otherwise clean Si(001)-2×1, reaction SiHCl* → SiH* + Cl* (decomposition of an adsorbed fragment; the group's Cl moves to a surface Si atom that is two bonds from its site) bridging the two atoms of one dimer (Si and Si), 2.36 nm² cell by HSE06-D3(BJ)//r2SCAN+rVV10 (remark: r2SCAN+rVV10 missed its lab check on barriers) -> activation energy Ea 0.82 eV, reverse activation energy 0.70 eV
α-cristobalite SiO2(101) with 4.9 single silanols per nm², reaction O-AlMe(OiPr)* + H → O-AlMe* + iPrOH (ligand's removal by a hydrogen atom; following O-H* + AlMe2(OiPr) → O-AlMe(OiPr)* + CH4; the grafted Al is bonded to one O and one OH of the surface), 1.63 nm² cell by RPBE//r2SCAN+rVV10 (remark: not checked against measurements) -> transition-state energy relative to the adsorbed state 0.68 eV, relative energy of the transition state (zero = separated reactants) 0.77 eV, ΔE‡_rev (adsorbed products) 0.54 eV, overall kinetic barrier for reaction and desorption (largest cumulative climb between any state and a later one) 0.77 eV